Calculated properties

compound; space group; case; theory; remark; result
hexagonal Ti2InC; P6_3/mmc, no. 194; -; r²SCAN + SOC; The undoped crystal's own electrons and holes change the coefficient by 10 μV/K or more up to 10²¹ per cm³ at 300 K, up to 10²¹ at 600 K and up to 10²¹ at 900 K, and the second set's often at heavier doping and lower temperature too. Those values hang on the overlap, and on giving electrons and holes the same relaxation time. r2SCAN can close a real gap. HSE06 gives these bands no gap; "n_i(300 K) 9.9e+21 cm^-3; n_i(600 K) 9.9e+21 cm^-3; n_i(900 K) 1e+22 cm^-3"
MgCdTe2; P3m1; electrons; HSE06 + SOC; -; "Seebeck coefficient at 900 K and a carrier concentration of 1e+18 cm⁻³ -394 uV/K; Seebeck coefficient at 900 K and a carrier concentration of 1e+19 cm⁻³ -206 uV/K; Seebeck coefficient at 900 K and a carrier concentration of 1e+20 cm⁻³ -74 uV/K"